First-principles data

Co4La2Ba6O15 [Cc] | r2SCAN+U | electrons per atom (filled shells, Ba 5p) 5.9 | band centre from the valence band top (filled shells, Ba 5p) -11.33 eV | electrons per atom (filled shells, La 5d) 1.2 | band centre from the valence band top (filled shells, La 5d) -2.73 eV | electrons per atom (filled shells, La 4f) 0.2 | band centre from the valence band top (filled shells, La 4f) -1.78 eV
NaLi2CeSb2 [P-3m1] | DFT (r2SCAN) | electrons per atom (filled shells, Ce 5d) 1.9 | electrons per atom (filled shells, Ce 4f) 1.2 | band centre from the valence band top (filled shells, Ce 4f) -0.12 eV | electrons per atom (filled shells, Sb 5s) 1.6 | band centre from the valence band top (filled shells, Sb 5s) -8.62 eV | electrons per atom (filled shells, Sb 5p) 4.3
PtZnSr2O6 [I4/m] | DFT (r2SCAN) | electrons per atom (filled shells, Zn 3d) 9.9 | band centre from the Fermi level (filled shells, Zn 3d) -4.88 eV | electrons per atom (filled shells, Pt 5d) 7.1 | band centre from the Fermi level (filled shells, Pt 5d) -5.20 eV | electrons per atom (filled shells, O 2p) 5.1 | band centre from the Fermi level (filled shells, O 2p) -2.60 eV
Ag15ZnIn4 [P4/mmm] | DFT (r2SCAN) | electrons per atom (filled shells, Ag 4d) 9.8 | band centre from the Fermi level (filled shells, Ag 4d) -5.10 eV | electrons per atom (filled shells, Zn 3d) 10 | band centre from the Fermi level (filled shells, Zn 3d) -7.71 eV | electrons per atom (filled shells, In 5s) 1.4 | band centre from the Fermi level (filled shells, In 5s) -5.95 eV
Tl3Sb2AsTe6 [C2/m] | r2SCAN+rVV10 | electrons per atom (filled shells, Sb 5p) 2.7 | band centre from the valence band top (filled shells, Sb 5p) -3.96 eV | electrons per atom (filled shells, As 4s) 2.0 | band centre from the valence band top (filled shells, As 4s) -10.81 eV | electrons per atom (filled shells, As 4p) 2.9 | band centre from the valence band top (filled shells, As 4p) -4.14 eV
Al4IrCeSi2 [P4/mmm] | DFT (r2SCAN) | electrons per atom (filled shells, Ce 5d) 2.2 | band centre from the Fermi level (filled shells, Ce 5d) -3.24 eV | electrons per atom (filled shells, Ce 4f) 1.3 | band centre from the Fermi level (filled shells, Ce 4f) -0.45 eV | electrons per atom (filled shells, Ir 5d) 8.3 | band centre from the Fermi level (filled shells, Ir 5d) -3.61 eV
Al5TlAc5 [P-6m2] | DFT (r2SCAN) | electrons per atom (filled shells, Tl 6p) 2.1 | band centre from the Fermi level (filled shells, Tl 6p) -1.28 eV | electrons per atom (filled shells, Al 3p) 2.1 | band centre from the Fermi level (filled shells, Al 3p) -2.80 eV
Y2RhIrGa2 [Pmc21] | DFT (r2SCAN) | electrons per atom (filled shells, Y 4d) 2.0 | band centre from the Fermi level (filled shells, Y 4d) -2.46 eV | electrons per atom (filled shells, Rh 4d) 8.4 | band centre from the Fermi level (filled shells, Rh 4d) -2.42 eV | electrons per atom (filled shells, Ir 5d) 8.1 | band centre from the Fermi level (filled shells, Ir 5d) -2.62 eV
AgBiGeTe3 [P21/m] | r2SCAN+rVV10 | electrons per atom (filled shells, Ag 4d) 9.9 | band centre from the Fermi level (filled shells, Ag 4d) -4.52 eV | electrons per atom (filled shells, Bi 6s) 2.0 | band centre from the Fermi level (filled shells, Bi 6s) -11.23 eV | electrons per atom (filled shells, Bi 6p) 2.6 | band centre from the Fermi level (filled shells, Bi 6p) -3.60 eV
PdIrZr4 [P4/mcc] | DFT (r2SCAN) | electrons per atom (filled shells, Zr 4d) 3.0 | band centre from the Fermi level (filled shells, Zr 4d) -1.69 eV | electrons per atom (filled shells, Ir 5d) 7.9 | band centre from the Fermi level (filled shells, Ir 5d) -3.44 eV | electrons per atom (filled shells, Pd 4d) 9.2 | band centre from the Fermi level (filled shells, Pd 4d) -3.91 eV
SnSmF7 [P21/c] | DFT (r2SCAN) | electrons per atom (filled shells, F 2p) 5.6 | band centre from the valence band top (filled shells, F 2p) -1.48 eV
RaZnAm2S5 [I4/mcm] | DFT (r2SCAN) | electrons per atom (filled shells, Zn 3d) 10 | band centre from the Fermi level (filled shells, Zn 3d) -6.81 eV | electrons per atom (filled shells, Am 6d) 2.0 | electrons per atom (filled shells, Am 5f) 6.4 | band centre from the Fermi level (filled shells, Am 5f) -0.81 eV | electrons per atom (filled shells, S 3p) 4.8
Er6Ni2Ga [Immm] | DFT (r2SCAN) | electrons per atom (filled shells, Ga 4p) 2.6 | band centre from the Fermi level (filled shells, Ga 4p) -1.89 eV
Y6C2SeS3 [C2/m] | DFT (r2SCAN) | electrons per atom (filled shells, Y 4d) 2.0 | electrons per atom (filled shells, C 2p) 3.4 | band centre from the Fermi level (filled shells, C 2p) -2.13 eV | electrons per atom (filled shells, Se 4p) 4.6 | band centre from the Fermi level (filled shells, Se 4p) -4.90 eV | electrons per atom (filled shells, S 3p) 4.7
SnGaCa2N [P21/m] | DFT (r2SCAN) | electrons per atom (filled shells, Sn 5p) 3.5 | band centre from the Fermi level (filled shells, Sn 5p) -2.24 eV | electrons per atom (filled shells, N 2p) 4.6 | band centre from the Fermi level (filled shells, N 2p) -3.22 eV
Ba2MgAg2 [P4/mbm] | DFT (r2SCAN) | electrons per atom (filled shells, Ba 5p) 6.0 | band centre from the Fermi level (filled shells, Ba 5p) -14.25 eV | electrons per atom (filled shells, Ag 4d) 9.9 | band centre from the Fermi level (filled shells, Ag 4d) -5.05 eV